According to r²SCAN, a Ga atom (bonded to 4 O; 3.93 Å from the defect) at an O vacancy holding two H (charge 0; as two H on metals; the missing O was bonded to 1 In, 1 Ga and 2 Zn; nearest metals Ga at 1.8 Å, Zn at 2.0 Å, In at 2.2 Å, Zn at 2.3 Å and In at 3.6 Å) in amorphous InGaZnO4 quenched at 270 K/ps (remark: not checked against measurements; a learned potential made the glass; with the core hole its sign may differ) has an initial-state Ga 1s binding-energy shift (relative to its element's mean in the defect-free film) of -0.08 eV and an initial-state Ga 1s binding-energy shift (relative to the same atom without the defect) of 0.00 eV.
According to r²SCAN, a Ga atom (bonded to 4 O; 3.96 Å from the defect) at an O vacancy (charge 0; the missing O was bonded to 3 Ga; nearest metals Ga at 1.6 Å, Ga at 1.7 Å, Ga at 2.4 Å, Ga at 2.8 Å and Ga at 3.2 Å) in amorphous In-Ga-Zn-O (In:Ga:Zn = 1:4:1) (remark: not checked against measurements; a learned potential made the glass; with the core hole its sign may differ) has an initial-state Ga 1s binding-energy shift (relative to its element's mean in the defect-free film) of 0.06 eV and an initial-state Ga 1s binding-energy shift (relative to the same atom without the defect) of -0.15 eV.
At the r²SCAN level, a Ga atom (bonded to 4 O; 2.80 Å from the defect) at interstitial H (charge +1; as a hydroxyl; nearest metals Ga at 2.3 Å, In at 2.5 Å, Ga at 2.7 Å, Ga at 2.8 Å and In at 3.1 Å) in amorphous ternary oxide containing indium and gallium in a mole ratio of 1 to 2 (remark: not checked against measurements; a learned potential made the glass; without the cell's charged background, about 0.2 eV higher per unit of positive charge; with the core hole its sign may differ) shows an initial-state Ga 1s binding-energy shift (relative to its element's mean in the defect-free film) of 0.22 eV and an initial-state Ga 1s binding-energy shift (relative to the same atom without the defect) of -0.04 eV.
According to r²SCAN, a Ga atom (bonded to 5 O; 3.83 Å from the defect) at interstitial H (charge -1; as a hydroxyl; nearest metals In at 2.6 Å, Ga at 2.6 Å, In at 2.8 Å, In at 2.8 Å and In at 3.1 Å) in amorphous In-Ga oxide (In:Ga = 3:1) (remark: not checked against measurements; a learned potential made the glass; it may ionize in a larger cell; metals trap two of the electrons, and in HSE06 such forms are almost never as stable as charge +1; includes a lasting rearrangement of the glass; without the cell's charged background, about 0.2 eV higher per unit of positive charge; with the core hole its sign may differ) has an initial-state Ga 1s binding-energy shift (relative to its element's mean in the defect-free film) of -0.27 eV and an initial-state Ga 1s binding-energy shift (relative to the same atom without the defect) of -0.19 eV.
At the r²SCAN level, a Ga atom (bonded to 6 O; to 5 O without the defect; 3.86 Å from the defect) at an O vacancy holding two H (charge 0; as two H on metals; the missing O was bonded to 3 Ga; nearest metals Ga at 1.7 Å, Ga at 1.9 Å, Ga at 2.1 Å, Ga at 2.9 Å and Ga at 3.2 Å) in a-Ga2O3 (remark: not checked against measurements; a learned potential made the glass; with the core hole its sign may differ) shows an initial-state Ga 1s binding-energy shift (relative to its element's mean in the defect-free film) of -0.15 eV and an initial-state Ga 1s binding-energy shift (relative to the same atom without the defect) of 0.05 eV.
According to r²SCAN, a Ga atom (bonded to 5 O; 3.48 Å from the defect) at interstitial H (charge -1; as a hydroxyl; nearest metals Ga at 2.3 Å, Zn at 2.4 Å, Ga at 2.5 Å, Ga at 2.6 Å and Ga at 2.7 Å) in amorphous Ga-Zn oxide (Ga:Zn = 5:1) (remark: not checked against measurements; a learned potential made the glass; metals trap two of the electrons, and in HSE06 such forms are almost never as stable as charge +1; includes a lasting rearrangement of the glass; without the cell's charged background, about 0.2 eV higher per unit of positive charge; with the core hole its sign may differ) has an initial-state Ga 1s binding-energy shift (relative to its element's mean in the defect-free film) of -0.33 eV and an initial-state Ga 1s binding-energy shift (relative to the same atom without the defect) of 0.11 eV.
According to r²SCAN, a Ga atom (bonded to 4 O; 3.88 Å from the defect) at interstitial H (charge -1; as a hydroxyl; nearest metals Zn at 2.5 Å, Ga at 2.5 Å, Ga at 2.6 Å, Ga at 2.8 Å and Ga at 3.2 Å) in amorphous In-Ga-Zn-O (In:Ga:Zn = 2:3:1) (remark: not checked against measurements; a learned potential made the glass; metals trap two of the electrons, and in HSE06 such forms are almost never as stable as charge +1; without the cell's charged background, about 0.2 eV higher per unit of positive charge; with the core hole its sign may differ) has an initial-state Ga 1s binding-energy shift (relative to its element's mean in the defect-free film) of 0.20 eV and an initial-state Ga 1s binding-energy shift (relative to the same atom without the defect) of 0.21 eV.
At the r²SCAN level, a Ga atom (bonded to 4 O; 3.86 Å from the defect) at an O vacancy holding two H (charge 0; as two H on metals; the missing O was bonded to 3 Ga; nearest metals Ga at 1.9 Å, Ga at 2.0 Å, Ga at 2.4 Å, Ga at 3.3 Å and Ga at 3.4 Å) in amorphous ternary oxide containing gallium and zinc in a mole ratio of 2 to 1 (remark: not checked against measurements; a learned potential made the glass; with the core hole its sign may differ) shows an initial-state Ga 1s binding-energy shift (relative to its element's mean in the defect-free film) of 0.16 eV and an initial-state Ga 1s binding-energy shift (relative to the same atom without the defect) of 0.13 eV.
According to r²SCAN, a Ga atom (bonded to 4 O; 3.80 Å from the defect) at an O vacancy holding one H (charge -1; as H on metal; the missing O was bonded to 3 In; nearest metals In at 1.5 Å, In at 2.2 Å, Ga at 2.5 Å, In at 2.7 Å and In at 3.5 Å) in amorphous In-Ga-Zn oxide (In:Ga:Zn = 3:1:2) (remark: not checked against measurements; a learned potential made the glass; it may ionize in a larger cell; metals trap two of the electrons, and in HSE06 such forms are almost never as stable as charge +1; includes a lasting rearrangement of the glass; without the cell's charged background, about 0.2 eV higher per unit of positive charge; with the core hole its sign may differ) has an initial-state Ga 1s binding-energy shift (relative to its element's mean in the defect-free film) of -0.31 eV and an initial-state Ga 1s binding-energy shift (relative to the same atom without the defect) of -0.06 eV.
At the r²SCAN level, a Ga atom (bonded to 5 O; 3.65 Å from the defect) at interstitial H (charge +1; as a hydroxyl; nearest metals Ga at 2.5 Å, Zn at 2.6 Å, In at 2.7 Å, Zn at 2.8 Å and In at 3.0 Å) in amorphous In-Ga-Zn-O (In:Ga:Zn = 2:1:1) (remark: not checked against measurements; a learned potential made the glass; includes a lasting rearrangement of the glass; without the cell's charged background, about 0.2 eV higher per unit of positive charge; with the core hole its sign may differ) shows an initial-state Ga 1s binding-energy shift (relative to its element's mean in the defect-free film) of 0.54 eV and an initial-state Ga 1s binding-energy shift (relative to the same atom without the defect) of 0.21 eV.
At the r²SCAN level, a Ga atom (bonded to 6 O; to 5 O without the defect; 3.37 Å from the defect) at interstitial H (charge -1; as H on metal; nearest metals Zn at 1.7 Å, Ga at 1.9 Å, Ga at 2.5 Å, Ga at 2.8 Å and Zn at 3.1 Å) in amorphous In-Ga-Zn oxide (In:Ga:Zn = 1:2:1) (remark: not checked against measurements; a learned potential made the glass; usually not the lowest form at this charge; includes a lasting rearrangement of the glass; without the cell's charged background, about 0.2 eV higher per unit of positive charge; with the core hole its sign may differ) shows an initial-state Ga 1s binding-energy shift (relative to its element's mean in the defect-free film) of -0.16 eV and an initial-state Ga 1s binding-energy shift (relative to the same atom without the defect) of -0.01 eV.
According to r²SCAN, a Ga atom (bonded to 4 O; 2.84 Å from the defect) at interstitial H (charge -1; as a hydroxyl; nearest metals Ga at 2.4 Å, Zn at 2.4 Å, Ga at 2.7 Å, Ga at 2.8 Å and Ga at 2.8 Å) in amorphous Ga-Zn oxide (Ga:Zn = 1:1) (remark: not checked against measurements; a learned potential made the glass; metals trap two of the electrons, and in HSE06 such forms are almost never as stable as charge +1; includes a lasting rearrangement of the glass; without the cell's charged background, about 0.2 eV higher per unit of positive charge; with the core hole its sign may differ) has an initial-state Ga 1s binding-energy shift (relative to its element's mean in the defect-free film) of 0.14 eV and an initial-state Ga 1s binding-energy shift (relative to the same atom without the defect) of 0.10 eV.
At the r²SCAN level, a Ga atom (bonded to 5 O; 2.24 Å from the defect) at an O vacancy (charge +2; the missing O was bonded to 2 In and 2 Ga; nearest metals In at 2.2 Å, Ga at 2.2 Å, Ga at 2.3 Å, In at 2.4 Å and In at 3.0 Å) in amorphous In-Ga-Zn-O (In:Ga:Zn = 3:2:1) (remark: not checked against measurements; a learned potential made the glass; includes a lasting rearrangement of the glass; without the cell's charged background, about 0.2 eV higher per unit of positive charge; with the core hole its sign may differ) shows an initial-state Ga 1s binding-energy shift (relative to its element's mean in the defect-free film) of 0.40 eV and an initial-state Ga 1s binding-energy shift (relative to the same atom without the defect) of -0.05 eV.
According to r²SCAN, a Ga atom (bonded to 5 O; 3.11 Å from the defect) at an O vacancy holding one H (charge +1; as H on metal; the missing O was bonded to 3 Ga; nearest metals Ga at 1.7 Å, Ga at 1.9 Å, Ga at 2.0 Å, Zn at 3.5 Å and Zn at 3.5 Å) in amorphous In-Ga-Zn oxide (In:Ga:Zn = 1:3:2) (remark: not checked against measurements; a learned potential made the glass; without the cell's charged background, about 0.2 eV higher per unit of positive charge; with the core hole its sign may differ) has an initial-state Ga 1s binding-energy shift (relative to its element's mean in the defect-free film) of -0.06 eV and an initial-state Ga 1s binding-energy shift (relative to the same atom without the defect) of 0.09 eV.